First-principles data

- reaction Ru(C6H6)(chd)* → Ru(cyclo[CCHCHCHCHCH])(chd)* + H* on Ru(0001) precovered with 2.5 CN per nm², 1.59 nm² cell, chd: 1,3-cyclohexadiene: optB88-vdW//rev-vdW-DF2 (remark: this method puts whole depositions too far uphill) reaction energy E_rxn, non-interacting separate adsorbates -2.73 eV
- otherwise clean Si(001)-2×1, reaction SiCl3* → SiCl2* + Cl* (decomposition of an adsorbed fragment; the group's Cl moves to a surface Si atom that is two bonds from its site, and its Si atom bonds to a surface Si atom that is two bonds from its site) at the two atoms of one dimer (Si-SiCl3 and Si-Cl), 2.36 nm² cell: RPBE//r²SCAN+rVV10 (remark: not checked against measurements; a state with two lone dangling bonds may have a lower, spin-polarized form) energy of reaction -0.37 eV
- amorphous Si-O-C network in which 9% of the atoms are C and none are H (model stoichiometry Si42C10O64), reaction Si-O + HCl → Si-Cl + H-O of one molecule with one Si-O bond, average of 3 typical bonds: r²SCAN+rVV10 (remark: this method missed its lab check on reaction energies; the glass is a bond-switching model; at some sites the attacked bond doesn't fully break) reaction energy ΔE referenced to the isolated molecule and the bare glass, negative if favorable 0.90 eV
- SiC(ads) → C(ads) + Si(ads) on Ir(211): r²SCAN+rVV10//rev-vdW-DF2 (remark: not checked against measurements) reaction energy E_rxn, non-interacting separate adsorbates -0.96 eV
- reaction CO* → C* + O* on Si-terminated C54-TiSi2(111) precovered with 13.2 Si per nm², surface cell area 1.36 nm²: RPBE//rev-vdW-DF2 (remark: not checked against measurements; the surface itself rearranges; the search may have missed a lower arrangement of the layer) reaction energy E_rxn, non-interacting separate adsorbates -1.30 eV
- surface reaction Ta(CH3)3_ads → Ta(CH3)2_ads + CH3_ads on Al3Ta(110), Al termination: RPBE//rev-vdW-DF2 (remark: this method puts whole depositions too far uphill) reaction energy E_rxn, non-interacting separate adsorbates -0.15 eV
- CuH* dissociation to Cu* and H* on the Al-terminated θ-CuAl2(001) surface: r²SCAN+rVV10//rev-vdW-DF2 (remark: this method puts whole depositions too far uphill; the surface itself rearranges) reaction energy E_rxn, non-interacting separate adsorbates 0.16 eV
- reaction Ti(CH3)2Cp2* → Ti(CH3)2(Cp)* + (Cp)* on Al-terminated Al3Ti(110): r²SCAN+rVV10//rev-vdW-DF2 (remark: this method puts whole depositions too far uphill; may include the slab's own magnetism) reaction energy E_rxn, non-interacting separate adsorbates -0.47 eV
- reaction Cu(Me-amd)* → Cu* + Me-amd* on Cu(111), Me-amd: N,N'-dimethylacetamidinate: rev-vdW-DF2 (remark: this method puts whole depositions too far uphill) reaction energy E_rxn, non-interacting separate adsorbates 0.08 eV
- surface reaction CCHCHCHCO* + O* ⟶ CCHCCHCO* + OH* on the Co(0001) slab: optB88-vdW//rev-vdW-DF2 (remark: not checked against measurements) reaction energy E_rxn, non-interacting separate adsorbates 0.42 eV
- the reaction Ti(N(CH3)2)3(NH3)(Cp)* → Ti(N(CH3)2)2(NH3)(Cp)* + N(CH3)2* on N/Ti-terminated TiN(100): optB88-vdW//rev-vdW-DF2 (remark: this method puts whole depositions too far uphill) reaction energy E_rxn, non-interacting separate adsorbates -0.41 eV
- reaction of adsorbed Al(CH3)3 with adsorbed RhF6 to form adsorbed Al(CH3)3F and RhF5 on Rh(111): rev-vdW-DF2 (remark: this method puts whole depositions too far uphill; a bond is so stretched that an adsorbate may be little more than its pieces; a pose with a barely broken bond is lower) reaction energy E_rxn, non-interacting separate adsorbates -1.33 eV
- vitreous HfSiO4, reaction Hf-O + H2O → Hf-OH + H-O of one molecule with one Hf-O bond, single site chosen for a low-energy product: bond length 1.87 Å, Hf under attack with 6 O neighbors, departing O with 2 Hf neighbors and a bond angle of 149°: rev-vdW-DF2 on r²SCAN+rVV10 geometries (remark: the same calculation in r2SCAN+rVV10 missed its lab check on reaction energies; a learned potential made the glass; other bonds change too; the search is unsure in glasses with a metal; the molecule splits at another bond first; the attacked bond doesn't fully break) reaction energy ΔE referenced to the isolated molecule and the bare glass, negative if favorable -1.53 eV
- amorphous HfO2 with 6.7 OH per nm², reaction [C4H10O3P]H* + HfCl4 → [C4H10O3P]HfCl3* + HCl at a full inhibitor layer of butylphosphonic acid (bound by BuPO3H2 + OH* → PC4H10O3* + H2O; 3.3 per nm²), 1.19 nm² cell: r²SCAN+rVV10 (remark: not checked against measurements; one patch of a glass that a learned potential made; the separated products may be too high) reaction energy from the separated reactants to the separated products -0.67 eV
- the reaction MoO(OH)* → MoO* + OH* on Mo(110): RPBE//rev-vdW-DF2 (remark: this method puts whole depositions too far uphill) reaction energy E_rxn, non-interacting separate adsorbates 0.27 eV
- reaction Al(C2H5)2(Cp)* → Al(C2H5)(Cp)* + C2H5* on Al/Ni-terminated NiAl(110): r²SCAN+rVV10//rev-vdW-DF2 (remark: this method puts whole depositions too far uphill) reaction energy E_rxn, non-interacting separate adsorbates 0.40 eV